Calculated properties

Calculations on the (130) surface of BaYCuSe3 [Cmcm] with r2SCAN meta-GGA yield a surface energy of 0.44 J/m².
With r2SCAN meta-GGA, we obtain for MgFeGaO4 [P4122] a density of 4.91 g/cm³, an energy above competing phases of 27 meV/atom and a cohesive energy of 5.15 eV/atom.